Calculated properties

Q: What does DFT (r2SCAN) give for the P$_{Si}$–C$_{Si}$ pair in alpha-quartz silicon dioxide (space group P3$_{2}$21) (charge +1, C1 symmetry, local vibrational mode: the 4th highest of 4, in a phonon gap) (remark: its lab check passed, but had no case like this)?
A: The isotope shift of the harmonic wavenumber (¹⁸O in place of ¹⁶O at an O 1.57 Å from the defect's P) is -28.1 cm-1.

Q: What does DFT (r2SCAN) give for Be on Si's site next to interstitial O in 4H-SiC (space group P63mc) (4H polytype, charge -2, Cs symmetry, local vibrational mode: the 2nd highest of 5, mostly of atoms other than the defect's O and Be)?
A: The isotope shift of the harmonic wavenumber (¹³C in place of ¹²C at a C 1.87 Å from the defect's Be) is -26.9 cm-1.